Relaxed structures from a DFT study of interstitial H at the perfect 60° dislocation in C (Fd-3m)

They can include metastable forms and reference structures, such as a clean host or a free molecule. Learned potentials proposed many of the starting structures, and made any amorphous part.

The defect in the dipole's cell (C576H, charge -1), relaxed in r2SCAN:
577
Lattice="12.0139 -12.4428 -0.6618 14.2418 12.4428 0.4701 0 0 10.0687" pbc="T T T"
C 15.651 -0.231 -0.074
C 17.011 0.33 -0.087
C 12.987 -10.642 0.026
C 14.51 -10.137 0.043
C 10.171 -2.403 0.028
C 14.467 -2.34 0.011
C 11.544 -1.85 -0.013
C 15.877 -1.79 0.005
C 10.166 -10.089 0.062
C 10.259 -8.556 0.099
C 14.612 -8.587 0.074
C 16.125 -8.092 0.105
C 11.712 -8.047 0.081
C 11.742 -6.506 0.09
C 16.137 -6.515 0.109
C 8.883 -6.013 0.148
C 13.189 -5.986 0.079
C 17.616 -5.985 0.147
C 8.869 -4.511 0.131
C 13.151 -4.432 0.061
C 17.575 -4.392 0.125
C 10.263 -3.951 0.08
C 14.585 -3.902 0.057
C 18.72 -2.248 0.074
C 7.422 -2.124 0.141
C 7.45 -6.498 0.222
C 19.023 -3.78 0.153
H 19.9 -1.762 0.233
C 7.206 -0.684 0.197
C 6.018 -4.049 0.327
C 4.587 -4.479 0.395
C 6.043 -2.592 0.36
C 21.14 -1.564 0.375
C 25.521 -0.258 0.434
C 21.291 -0.09 0.39
C 22.751 0.355 0.445
C 3.338 -1.87 0.523
C 22.962 1.877 0.548
C 3.578 -0.316 0.632
C 0.774 0.255 0.638
C 5.086 0.116 0.695
C 20.222 2.567 0.708
C 20.242 4.026 0.74
C 21.675 4.459 0.672
C 5.443 1.66 0.754
C 18.809 6.477 0.845
C 19.063 0.635 0.855
C 18.843 2.085 0.921
C 7.199 2.152 0.903
C 7.137 3.781 0.881
C 8.639 4.364 0.928
C 17.389 4.488 0.933
C 8.61 5.981 0.909
C 17.377 5.992 0.918
C 10.329 1.784 1.043
C 11.756 2.337 1.044
C 16.077 2.389 1.034
C 11.651 3.896 1.002
C 15.989 3.935 0.984
C 13.094 4.424 1.001
C 13.064 5.978 0.986
C 10.107 6.508 0.954
C 14.518 6.496 0.976
C 14.558 8.04 0.987
C 10.133 8.094 0.964
C 16.017 8.549 0.969
C 11.663 8.582 0.995
C 11.795 10.134 1.032
C 16.124 10.092 1.009
C 13.307 10.636 1.046
C 9.23 -0.339 1.144
C 10.581 0.225 1.13
C 14.697 1.841 1.073
C 13.697 -1.824 1.249
C 13.504 -0.262 1.178
C 17.841 -0.133 1.191
C 14.897 0.282 1.16
C 10.828 -10.623 1.298
C 12.31 -10.115 1.297
C 12.414 -8.569 1.329
C 13.897 -8.058 1.334
C 13.922 -6.503 1.341
C 10.992 -4.454 1.339
C 15.35 -4.414 1.337
C 12.405 -3.919 1.312
C 12.298 -2.362 1.266
C 16.673 -2.287 1.33
C 9.442 -1.921 1.284
C 18.099 -1.698 1.297
C 9.563 -8.035 1.379
C 9.591 -6.517 1.391
C 18.384 -6.498 1.432
C 11.021 -5.994 1.356
C 15.393 -5.986 1.354
C 8.164 -4.054 1.418
C 16.806 -3.865 1.358
C 8.128 -2.586 1.359
C 6.731 -6.009 1.522
C 6.736 -4.533 1.534
C 19.859 -4.283 1.455
C 21.429 -3.792 1.542
C 21.615 -2.213 1.603
C 20.538 0.516 1.591
C 3.895 -3.947 1.692
C 3.965 -2.429 1.74
C 5.367 -2.016 1.702
C 23.155 -1.774 1.662
C 23.37 -0.218 1.693
C 24.869 0.272 1.711
C 22.29 2.413 1.842
C 7.131 -0.624 1.897
C 5.665 -0.499 1.935
C 1.432 -0.275 1.889
C 2.95 0.224 1.912
C 20.86 1.991 1.876
C 22.363 3.93 1.893
C 3.181 1.767 1.962
C 4.773 2.239 2.009
C 4.849 3.814 2.039
C 6.379 4.315 2.107
C 19.526 4.502 2.054
C 19.527 5.982 2.065
C 7.859 6.517 2.136
C 8.035 1.684 2.225
C 18.167 2.473 2.236
C 9.417 3.859 2.218
C 18.113 3.991 2.177
C 10.886 4.408 2.242
C 15.258 4.442 2.242
C 10.853 5.982 2.226
C 15.235 5.982 2.226
C 12.334 6.497 2.242
C 16.666 6.505 2.191
C 16.701 8.022 2.205
C 8.338 0.151 2.302
C 12.533 1.819 2.329
C 16.828 1.888 2.303
C 9.515 2.288 2.258
C 13.939 2.355 2.313
C 13.839 3.91 2.267
C 12.372 8.053 2.253
C 13.861 8.561 2.258
C 13.982 10.11 2.294
C 15.466 10.619 2.293
C 11.34 -0.287 2.423
C 12.729 0.257 2.407
C 17.103 0.344 2.435
C 12.987 -10.64 2.544
C 10.173 -2.405 2.55
C 14.47 -2.337 2.538
C 11.545 -1.851 2.51
C 15.889 -1.79 2.539
C 15.7 -0.232 2.457
C 10.154 -10.099 2.575
C 14.51 -10.134 2.561
C 10.252 -8.56 2.616
C 14.614 -8.582 2.592
C 16.131 -8.086 2.623
C 11.71 -8.05 2.598
C 11.741 -6.507 2.607
C 16.144 -6.503 2.626
C 13.189 -5.986 2.597
C 13.152 -4.432 2.579
C 17.599 -4.36 2.642
C 10.263 -3.953 2.602
C 14.588 -3.9 2.577
C 19.035 -2.158 2.638
C 7.384 -2.045 2.571
C 7.449 -6.503 2.742
C 8.883 -6.018 2.674
C 17.636 -5.968 2.664
C 8.87 -4.519 2.659
C 19.107 -3.766 2.68
C 6.021 -4.03 2.838
C 20.852 -1.658 2.826
C 4.589 -4.47 2.909
C 6.041 -2.555 2.861
C 21.108 -0.124 2.874
C 22.691 0.322 2.944
C 3.346 -1.871 3.047
C 25.526 -0.258 2.955
C 22.933 1.863 3.059
C 3.604 -0.323 3.166
C 5.187 0.117 3.233
C 0.772 0.255 3.158
C 20.224 2.537 3.24
C 21.673 4.452 3.192
C 5.476 1.662 3.276
C 20.24 4.011 3.263
C 7.195 2.146 3.421
C 7.14 3.78 3.401
C 8.64 4.363 3.445
C 17.387 4.498 3.439
C 8.611 5.98 3.425
C 17.376 5.999 3.426
C 18.811 6.484 3.359
C 18.878 2.022 3.527
C 16.076 2.391 3.546
C 11.649 3.894 3.519
C 15.989 3.938 3.495
C 13.094 4.423 3.519
C 13.064 5.977 3.503
C 10.108 6.507 3.47
C 14.518 6.496 3.494
C 14.559 8.04 3.506
C 10.133 8.092 3.476
C 16.018 8.548 3.488
C 11.664 8.581 3.516
C 16.127 10.092 3.531
C 10.534 0.224 3.635
C 10.319 1.781 3.558
C 14.697 1.842 3.585
C 11.753 2.333 3.562
C 11.807 10.134 3.56
C 13.314 10.635 3.572
C 9.141 -0.36 3.653
C 13.508 -0.261 3.687
C 14.899 0.281 3.671
C 10.819 -10.626 3.814
C 12.307 -10.116 3.814
C 12.412 -8.569 3.846
C 12.407 -3.919 3.83
C 12.299 -2.362 3.784
C 16.717 -2.292 3.827
C 9.422 -1.906 3.792
C 13.699 -1.825 3.766
C 18.208 -1.692 3.848
C 17.913 -0.164 3.786
C 13.898 -8.058 3.851
C 9.565 -8.037 3.897
C 9.594 -6.522 3.909
C 13.924 -6.502 3.858
C 18.389 -6.496 3.95
C 11.022 -5.995 3.874
C 15.398 -5.982 3.871
C 10.994 -4.456 3.856
C 15.358 -4.41 3.852
C 8.145 -4.016 3.92
C 16.824 -3.858 3.871
C 8.091 -2.502 3.86
C 6.731 -6.003 4.036
C 6.733 -4.523 4.046
C 19.872 -4.304 3.982
C 21.415 -3.81 4.061
C 21.512 -2.238 4.1
C 3.904 -3.945 4.21
C 5.411 -2.008 4.228
C 23.116 -1.769 4.15
C 23.339 -0.227 4.198
C 24.858 0.27 4.22
C 20.609 0.485 4.167
C 19.133 0.602 4.196
C 3.987 -2.423 4.262
C 1.43 -0.274 4.401
C 2.942 0.224 4.421
C 20.9 2 4.4
C 22.305 2.416 4.363
C 22.369 3.932 4.411
C 5.762 -0.534 4.514
C 3.18 1.768 4.473
C 4.775 2.243 4.523
C 4.851 3.818 4.554
C 6.38 4.317 4.623
C 19.523 4.513 4.567
C 19.528 5.989 4.579
C 18.13 2.565 4.739
C 9.415 3.855 4.735
C 18.094 4.033 4.681
C 10.852 5.981 4.743
C 15.236 5.981 4.744
C 7.862 6.509 4.657
C 16.669 6.501 4.71
C 16.706 8.022 4.723
C 8.034 1.662 4.754
C 12.533 1.819 4.844
C 16.809 1.905 4.812
C 9.514 2.279 4.777
C 13.941 2.355 4.829
C 13.84 3.909 4.785
C 10.885 4.406 4.759
C 15.26 4.441 4.76
C 12.333 6.495 4.76
C 12.37 8.051 4.771
C 13.86 8.56 4.777
C 13.983 10.11 4.813
C 15.464 10.619 4.811
C 11.339 -0.288 4.931
C 8.391 0.108 4.89
C 12.731 0.258 4.915
C 17.02 0.327 4.948
C 14.479 -2.341 5.046
C 11.542 -1.85 5.022
C 15.907 -1.79 5.045
C 15.662 -0.232 4.962
C 12.987 -10.641 5.06
C 10.154 -10.101 5.096
C 14.512 -10.135 5.077
C 10.252 -8.561 5.134
C 14.615 -8.583 5.108
C 11.709 -8.05 5.116
C 16.132 -8.086 5.14
C 11.741 -6.507 5.124
C 16.146 -6.503 5.143
C 13.19 -5.986 5.113
C 13.153 -4.432 5.095
C 10.262 -3.951 5.114
C 14.591 -3.9 5.091
C 10.17 -2.403 5.062
C 8.882 -6.013 5.182
C 17.638 -5.968 5.182
C 8.868 -4.511 5.165
C 17.604 -4.359 5.161
C 19.111 -3.774 5.208
C 19.036 -2.16 5.181
C 7.422 -2.123 5.176
C 7.206 -0.684 5.231
C 7.45 -6.497 5.256
C 4.587 -4.479 5.43
C 6.019 -4.049 5.361
C 6.043 -2.592 5.394
C 20.843 -1.659 5.357
C 21.19 -0.125 5.412
C 25.517 -0.259 5.469
C 22.704 0.311 5.475
C 3.34 -1.87 5.558
C 22.937 1.86 5.581
C 3.579 -0.316 5.667
C 5.087 0.117 5.729
C 0.773 0.255 5.673
C 20.22 2.572 5.742
C 21.675 4.46 5.707
C 5.444 1.66 5.788
C 20.242 4.029 5.775
C 19.054 0.66 5.902
C 7.199 2.152 5.937
C 7.138 3.78 5.916
C 8.612 5.975 5.945
C 18.809 6.477 5.88
C 18.838 2.1 5.957
C 11.651 3.896 6.036
C 15.989 3.936 6.018
C 8.64 4.362 5.963
C 13.094 4.424 6.036
C 17.388 4.491 5.968
C 13.064 5.977 6.02
C 17.376 5.994 5.953
C 10.107 6.505 5.989
C 14.518 6.495 6.011
C 14.559 8.039 6.022
C 10.128 8.089 5.997
C 16.018 8.549 6.004
C 11.654 8.58 6.03
C 16.127 10.092 6.044
C 10.329 1.784 6.077
C 14.697 1.841 6.106
C 11.756 2.337 6.079
C 16.078 2.389 6.069
C 11.772 10.133 6.066
C 13.302 10.636 6.082
C 9.23 -0.339 6.178
C 13.505 -0.262 6.21
C 17.855 -0.122 6.238
C 10.581 0.225 6.163
C 14.9 0.282 6.194
C 10.821 -10.627 6.33
C 12.308 -10.116 6.33
C 12.404 -3.919 6.345
C 12.297 -2.362 6.296
C 16.711 -2.284 6.34
C 9.441 -1.921 6.318
C 13.697 -1.825 6.278
C 12.413 -8.569 6.362
C 13.898 -8.057 6.367
C 9.56 -8.038 6.413
C 9.59 -6.518 6.425
C 13.924 -6.502 6.374
C 11.02 -5.995 6.39
C 15.397 -5.982 6.387
C 10.991 -4.455 6.372
C 15.356 -4.409 6.367
C 16.823 -3.856 6.387
C 8.127 -2.586 6.394
C 18.197 -1.673 6.367
C 18.388 -6.499 6.468
C 19.868 -4.308 6.506
C 8.164 -4.054 6.452
C 6.731 -6.009 6.557
C 6.736 -4.533 6.568
C 21.41 -3.812 6.587
C 21.498 -2.242 6.631
C 20.511 0.517 6.628
C 3.896 -3.948 6.726
C 5.367 -2.016 6.737
C 23.111 -1.77 6.67
C 23.345 -0.228 6.72
C 24.86 0.269 6.74
C 3.966 -2.429 6.775
C 7.131 -0.625 6.932
C 1.433 -0.275 6.921
C 2.951 0.224 6.946
C 20.855 1.99 6.91
C 22.284 2.409 6.875
C 22.361 3.928 6.926
C 5.665 -0.499 6.969
C 3.182 1.767 6.996
C 4.773 2.239 7.043
C 4.85 3.815 7.073
C 6.38 4.314 7.141
C 19.526 4.502 7.09
C 19.527 5.982 7.1
C 18.112 3.993 7.215
C 7.86 6.506 7.177
C 16.666 6.505 7.226
C 16.701 8.022 7.24
C 8.338 0.151 7.336
C 8.035 1.684 7.26
C 16.827 1.889 7.339
C 9.515 2.287 7.293
C 13.939 2.355 7.347
C 18.166 2.476 7.274
C 9.417 3.858 7.253
C 13.839 3.91 7.302
C 10.886 4.408 7.277
C 15.258 4.442 7.277
C 10.852 5.982 7.262
C 15.235 5.981 7.261
C 12.332 6.496 7.276
C 12.368 8.052 7.287
C 13.86 8.561 7.291
C 13.982 10.11 7.324
C 15.467 10.619 7.325
C 12.729 0.257 7.44
C 12.532 1.819 7.363
C 11.544 -1.851 7.542
C 11.34 -0.287 7.456
C 15.698 -0.232 7.488
C 17.102 0.345 7.477
C 12.986 -10.641 7.576
C 10.153 -10.1 7.608
C 14.509 -10.134 7.593
C 10.252 -8.56 7.649
C 14.613 -8.583 7.625
C 11.709 -8.05 7.631
C 11.74 -6.507 7.64
C 13.188 -5.986 7.629
C 13.151 -4.432 7.61
C 10.263 -3.953 7.636
C 14.585 -3.901 7.605
C 10.172 -2.405 7.583
C 14.467 -2.337 7.553
C 7.385 -2.045 7.606
C 15.884 -1.79 7.553
C 16.13 -8.087 7.656
C 16.143 -6.505 7.66
C 8.883 -6.019 7.708
C 17.633 -5.971 7.698
C 8.87 -4.519 7.693
C 17.594 -4.363 7.676
C 19.096 -3.771 7.723
C 18.996 -2.159 7.705
C 7.448 -6.504 7.776
C 4.59 -4.47 7.944
C 6.021 -4.03 7.873
C 6.041 -2.555 7.896
C 20.828 -1.654 7.895
C 21.1 -0.124 7.914
C 25.524 -0.258 7.982
C 22.688 0.32 7.977
C 3.346 -1.871 8.081
C 22.932 1.862 8.091
C 3.604 -0.323 8.199
C 0.771 0.255 8.188
C 21.672 4.45 8.226
C 5.187 0.117 8.267
C 5.476 1.662 8.311
C 20.222 2.53 8.277
C 20.239 4.007 8.298
C 7.139 3.779 8.436
C 18.811 6.483 8.394
C 7.195 2.146 8.455
C 15.989 3.938 8.53
C 8.639 4.362 8.482
C 17.387 4.498 8.475
C 8.61 5.977 8.465
C 13.064 5.977 8.538
C 17.376 5.998 8.461
C 10.106 6.507 8.508
C 14.518 6.496 8.528
C 14.558 8.04 8.539
C 10.126 8.094 8.52
C 16.018 8.548 8.522
C 11.659 8.581 8.546
C 10.319 1.78 8.592
C 14.696 1.842 8.619
C 18.878 2.009 8.564
C 11.753 2.333 8.596
C 16.075 2.391 8.581
C 11.649 3.894 8.554
C 13.093 4.423 8.553
C 11.796 10.133 8.574
C 16.127 10.092 8.564
C 13.31 10.635 8.591
C 9.141 -0.36 8.687
C 13.506 -0.261 8.719
C 10.534 0.223 8.669
C 14.895 0.282 8.703
C 10.823 -10.623 8.846
C 12.308 -10.115 8.846
C 12.299 -2.362 8.814
C 16.657 -2.295 8.828
C 9.423 -1.906 8.826
C 13.697 -1.824 8.794
C 17.893 -0.179 8.826
C 12.413 -8.569 8.879
C 13.896 -8.059 8.884
C 9.566 -8.036 8.931
C 9.594 -6.521 8.943
C 13.921 -6.505 8.891
C 11.023 -5.995 8.908
C 15.39 -5.988 8.904
C 10.994 -4.456 8.889
C 15.346 -4.417 8.882
C 12.406 -3.919 8.862
C 16.797 -3.87 8.898
C 8.092 -2.502 8.894
C 18.093 -1.73 8.879
C 18.382 -6.499 8.985
C 19.852 -4.29 9.024
C 8.145 -4.017 8.954
C 6.731 -6.004 9.07
C 6.733 -4.524 9.08
C 21.417 -3.791 9.112
C 3.903 -3.945 9.245
C 21.588 -2.208 9.155
C 23.14 -1.77 9.166
C 23.358 -0.218 9.227
C 24.865 0.272 9.249
C 20.629 0.479 9.215
C 3.986 -2.423 9.297
C 5.411 -2.008 9.262
C 19.143 0.566 9.255
C 1.429 -0.274 9.433
C 20.904 1.996 9.437
C 22.31 2.418 9.398
C 22.371 3.932 9.444
C 5.762 -0.533 9.548
C 2.94 0.224 9.455
C 3.179 1.768 9.507
C 4.773 2.242 9.556
C 4.848 3.816 9.588
C 19.523 4.51 9.601
C 19.528 5.987 9.613
C 18.095 4.027 9.716
C 6.378 4.317 9.657
C 7.857 6.514 9.694
C 16.669 6.501 9.744
C 8.034 1.662 9.789
C 16.807 1.903 9.846
C 9.514 2.279 9.811
C 18.132 2.555 9.773
C 9.415 3.855 9.77
C 13.84 3.909 9.819
C 10.885 4.406 9.794
C 15.26 4.441 9.794
C 10.852 5.981 9.779
C 15.236 5.981 9.778
C 12.332 6.496 9.794
C 16.705 8.022 9.757
C 12.37 8.052 9.804
C 13.859 8.561 9.808
C 13.979 10.11 9.841
C 15.462 10.619 9.841
C 8.391 0.108 9.924
C 12.73 0.258 9.949
C 12.533 1.819 9.879
C 13.94 2.355 9.864
C 11.339 -0.288 9.966
